DFT results

Cd6MgS2Te8Zn3 in No. 1
functional: r²SCAN
average nearest-neighbor distance for zinc atoms: 2.356 angstrom